First-principles data

formula, case, method, remark, result
reaction H2O2 + Ge(SiH3)4 → H2O + Ge(SiH3)3(OSiH3) in aqueous solution, "1 molar in pure water, molecules treated as undissociated, explicit solvent omitted", DLPNO-CCSD(T)/CBS//B3LYP-D4 plus ωB97M-V/SMD solvation, checked against only a few measurements, free-energy change ΔG from reactants to products at 25 °C -404.0 kJ mol⁻¹
reaction H2O2 + SiH(OH)2(GeH3) → H2O + SiH(OH)2(OGeH3) in aqueous solution, "1 molar in pure water, molecules treated as undissociated, explicit solvent omitted", r2SCAN-D4/SMD//B3LYP-D4, checked against only a few measurements, free-energy change ΔG from reactants to products at 25 °C -466.1 kJ mol⁻¹
reaction HF + SiF3(CH2SiH3) → SiH3(CH3) + SiF4 in aqueous solution, "1 molar in pure water, molecules treated as undissociated, explicit solvent omitted", ωB97M-V/SMD//B3LYP-D4, checked against only a few measurements; the continuum hydrates HF too weakly, free-energy change ΔG from reactants to products at 25 °C -93.4 kJ mol⁻¹; electronic reaction energy -89.0 kJ mol⁻¹
reaction HF + SiH3(OSiH3) → SiH3F + SiH3(OH) in aqueous solution, "1 molar in pure water, molecules treated as undissociated, explicit solvent omitted", ωB97M-V/C-PCM//B3LYP-D4, checked against only a few measurements, free-energy change ΔG from reactants to products at 25 °C -22.6 kJ mol⁻¹
the aqueous reaction H2O2 + GeH2(GeH3)2 → GeH(OOH)(GeH3)2 + H2, "undissociated molecules at 1 mol/L in pure water, no explicit solvent", DLPNO-CCSD(T)/CBS//B3LYP-D4 plus ωB97M-V/SMD solvation, checked against only a few measurements, free-energy change ΔG from reactants to products at 25 °C 11.5 kJ mol⁻¹
aqueous reaction H2O2 + H14Si9 (SMILES [SiH2]1[SiH]2[SiH2][SiH]3[SiH2][SiH]1[SiH2][SiH]3[SiH2]2) → H2O + H14OSi9 (SMILES O1[SiH2][SiH]2[SiH2][SiH]3[SiH2][SiH]1[SiH]([SiH2]2)[SiH2]3), "1 molar in pure water, molecules treated as undissociated, explicit solvent omitted", DLPNO-CCSD(T)/CBS//B3LYP-D4 plus ωB97M-V/SMD solvation, checked against only a few measurements, free-energy change ΔG from reactants to products at 25 °C -476.9 kJ mol⁻¹
conversion of HF + Ti(OH)3(OSi(OH)3) to SiF(OH)3 + Ti(OH)4 in water, "1 molar in pure water, molecules treated as undissociated, explicit solvent omitted", DLPNO-CCSD(T)/CBS//B3LYP-D4 plus ωB97M-V/SMD solvation, checked against only a few measurements; the continuum hydrates HF too weakly, free-energy change ΔG from reactants to products at 25 °C -26.4 kJ mol⁻¹
reaction HBr + InCl2(SbH2)(H2O) → InBrCl2(H2O) + SbH3 in aqueous solution, "1 molar in pure water, molecules treated as undissociated, explicit solvent omitted", PBE0-D3(BJ)/SMD//B3LYP-D4, checked against only a few measurements, free-energy change ΔG from reactants to products at 25 °C -21.3 kJ mol⁻¹
the aqueous reaction H2SO4 + Si(OH)3(OSiH3) → Si(OH)3(OS(O)2(OH)) + SiH3(OH), "undissociated molecules at 1 mol/L in pure water, no explicit solvent", LC-ωPBE-D3(BJ)/SMD//B3LYP-D4, checked against only a few measurements, free-energy change ΔG from reactants to products at 25 °C 19.5 kJ mol⁻¹
the aqueous reaction H2O2 + GeH(GeH3)(SiH3)2 → H2O + GeH(SiH3)2(OGeH3), "undissociated molecules at 1 mol/L in pure water, no explicit solvent", PBE0-D3(BJ)/SMD//B3LYP-D4, checked against only a few measurements, free-energy change ΔG from reactants to products at 25 °C -313.9 kJ mol⁻¹
the aqueous reaction HCl + Ge(OH)3(OGe(OH)3) → GeCl(OH)3 + Ge(OH)4, "undissociated molecules at 1 mol/L in pure water, no explicit solvent", LC-ωPBE-D3(BJ)/SMD//B3LYP-D4, checked against only a few measurements, free-energy change ΔG from reactants to products at 25 °C -31.8 kJ mol⁻¹
conversion of H2O + Hf(NH2)3(NHHf(NH2)3) to Hf(NH2)4 + Hf(OH)(NH2)3 in water, "1 molar in pure water, molecules treated as undissociated, explicit solvent omitted", LC-ωPBE-D3(BJ)/SMD//B3LYP-D4, checked against only a few measurements, free-energy change ΔG from reactants to products at 25 °C -58.3 kJ mol⁻¹
reaction Si(OH)2(CH3)(OSi(OH)3) + HF → SiF(OH)2(CH3) + Si(OH)4 in aqueous solution, "1 molar in pure water, molecules treated as undissociated, explicit solvent omitted", ωB97M-V/C-PCM//B3LYP-D4, checked against only a few measurements, free-energy change ΔG from reactants to products at 25 °C -30.2 kJ mol⁻¹
conversion of SiF2(OSiH3)2 and H2SO4 to SiF2(OSiH3)(OS(O)2(OH)) and SiH3(OH) in aqueous medium, "1 molar in pure water, molecules treated as undissociated, explicit solvent omitted", DLPNO-CCSD(T)/CBS//B3LYP-D4 plus ωB97M-V/SMD solvation, checked against only a few measurements, free-energy change ΔG from reactants to products at 25 °C 42.8 kJ mol⁻¹
reaction H2O2 + Ge(OH)3(OGeH3) → Ge(OH)3(OOH) + GeH3(OH) in aqueous solution, "1 molar in pure water, molecules treated as undissociated, explicit solvent omitted", DLPNO-CCSD(T)/CBS//B3LYP-D4 plus ωB97M-V/SMD solvation, checked against only a few measurements, free-energy change ΔG from reactants to products at 25 °C 20.0 kJ mol⁻¹
reaction HF + Si(OH)(OSiH3)2(NHSiH3) → SiH3(OH) + SiF(OH)(OSiH3)(NHSiH3) in aqueous solution, "1 molar in pure water, molecules treated as undissociated, explicit solvent omitted", r2SCAN-D4/SMD//B3LYP-D4, checked against only a few measurements; the continuum hydrates HF too weakly, free-energy change ΔG from reactants to products at 25 °C -32.4 kJ mol⁻¹
the aqueous reaction H3PO4 + V(O)(OH)2(OV(O)(OH)2) → V(O)(OH)2(OP(O)(OH)2) + V(O)(OH)3, "undissociated molecules at 1 mol/L in pure water, no explicit solvent", ωB97M-V/C-PCM//B3LYP-D4, checked against only a few measurements, free-energy change ΔG from reactants to products at 25 °C 7.9 kJ mol⁻¹
reaction Br2 + In(OH)2(NH2)(H2O) → NH2Br + InBr(OH)2(H2O) in aqueous solution, "1 molar in pure water, molecules treated as undissociated, explicit solvent omitted", ωB97M-V/C-PCM//B3LYP-D4, checked against only a few measurements, free-energy change ΔG from reactants to products at 25 °C -21.8 kJ mol⁻¹
the aqueous reaction H2O + Nb(O)(OH)2(ONb(O)(OH)2) → Nb(O)(OH)3 + Nb(O)(OH)3, "undissociated molecules at 1 mol/L in pure water, no explicit solvent", PBE0-D3(BJ)/SMD//B3LYP-D4, checked against only a few measurements, free-energy change ΔG from reactants to products at 25 °C 6.9 kJ mol⁻¹
reaction HF + InCl2(NH2)(H2O) → NH3 + InFCl2(H2O) in aqueous solution, "1 molar in pure water, molecules treated as undissociated, explicit solvent omitted", LC-ωPBE-D3(BJ)/SMD//B3LYP-D4, checked against only a few measurements; the continuum hydrates HF too weakly, free-energy change ΔG from reactants to products at 25 °C 10.5 kJ mol⁻¹
the aqueous reaction HF + SiH2(OH)(SiH2OH) → SiH2F(OH) + SiH3(OH), "undissociated molecules at 1 mol/L in pure water, no explicit solvent", LC-ωPBE-D3(BJ)/SMD//B3LYP-D4, checked against only a few measurements; the continuum hydrates HF too weakly, free-energy change ΔG from reactants to products at 25 °C -146.8 kJ mol⁻¹
the aqueous reaction H2O + In(OH)2(NHInF(OH)(H2O))(H2O) → In(OH)2(NH2)(H2O) + InF(OH)2(H2O), "undissociated molecules at 1 mol/L in pure water, no explicit solvent", ωB97M-V/C-PCM//B3LYP-D4, checked against only a few measurements, free-energy change ΔG from reactants to products at 25 °C 8.1 kJ mol⁻¹
reaction Si(NH2)3(N(CH3)2) + H2O → CH3(NHCH3) + Si(OH)(NH2)3 in aqueous solution, "1 molar in pure water, molecules treated as undissociated, explicit solvent omitted", PBE0-D3(BJ)/SMD//B3LYP-D4, checked against only a few measurements, free-energy change ΔG from reactants to products at 25 °C -65.8 kJ mol⁻¹
reaction HF + GeH(OH)2(GeH3) → GeH4 + GeHF(OH)2 in aqueous solution, "1 molar in pure water, molecules treated as undissociated, explicit solvent omitted", LC-ωPBE-D3(BJ)/SMD//B3LYP-D4, checked against only a few measurements; the continuum hydrates HF too weakly, free-energy change ΔG from reactants to products at 25 °C -47.0 kJ mol⁻¹
reaction H2O2 + Ge(OH)(SiH3)3 → H2O + Ge(OH)(SiH3)2(OSiH3) in aqueous solution, "1 molar in pure water, molecules treated as undissociated, explicit solvent omitted", ωB97M-V/SMD//B3LYP-D4, checked against only a few measurements, free-energy change ΔG from reactants to products at 25 °C -440.7 kJ mol⁻¹; electronic reaction energy -456.0 kJ mol⁻¹
reaction HF + Si(NH2)4 → NH3 + SiF(NH2)3 in aqueous solution, "1 molar in pure water, molecules treated as undissociated, explicit solvent omitted", r2SCAN-D4/SMD//B3LYP-D4, checked against only a few measurements; the continuum hydrates HF too weakly, free-energy change ΔG from reactants to products at 25 °C -100.8 kJ mol⁻¹
reaction HF + SiF(OH)2(SiH3) → SiF2(OH)2 + SiH4 in aqueous solution, "1 molar in pure water, molecules treated as undissociated, explicit solvent omitted", LC-ωPBE-D3(BJ)/SMD//B3LYP-D4, checked against only a few measurements; the continuum hydrates HF too weakly, free-energy change ΔG from reactants to products at 25 °C -141.6 kJ mol⁻¹
reaction HF + GeH(SiH3)3 → GeF(SiH3)3 + H2 in aqueous solution, "1 molar in pure water, molecules treated as undissociated, explicit solvent omitted", r2SCAN-D4/SMD//B3LYP-D4, checked against only a few measurements; the continuum hydrates HF too weakly, free-energy change ΔG from reactants to products at 25 °C -20.0 kJ mol⁻¹
conversion of HF + Hf(NH2)3(NHHf(NH2)3) to HfF(NH2)3 + Hf(NH2)4 in water, "1 molar in pure water, molecules treated as undissociated, explicit solvent omitted", DLPNO-CCSD(T)/CBS//B3LYP-D4 plus ωB97M-V/SMD solvation, checked against only a few measurements; the continuum hydrates HF too weakly, free-energy change ΔG from reactants to products at 25 °C -110.4 kJ mol⁻¹
reaction CH3C(O)OOH + SiH(OH)(AsH2)(SiH3) → CH3COOH + Si(OH)2(AsH2)(SiH3) in aqueous solution, "1 molar in pure water, molecules treated as undissociated, explicit solvent omitted", LC-ωPBE-D3(BJ)/SMD//B3LYP-D4, checked against only a few measurements, free-energy change ΔG from reactants to products at 25 °C -441.0 kJ mol⁻¹
the aqueous reaction Si(CH3)(OSiH3)3 + NH2OH → Si(CH3)(ONH2)(OSiH3)2 + SiH3(OH), "undissociated molecules at 1 mol/L in pure water, no explicit solvent", ωB97M-V/SMD//B3LYP-D4, checked against only a few measurements, free-energy change ΔG from reactants to products at 25 °C 15.4 kJ mol⁻¹; electronic reaction energy 13.7 kJ mol⁻¹
reaction H2O + Zr(OH)3(OZrF3) → ZrF3(OH) + Zr(OH)4 in aqueous solution, "1 molar in pure water, molecules treated as undissociated, explicit solvent omitted", ωB97M-V/SMD//B3LYP-D4, checked against only a few measurements, free-energy change ΔG from reactants to products at 25 °C 9.3 kJ mol⁻¹; electronic reaction energy 39.8 kJ mol⁻¹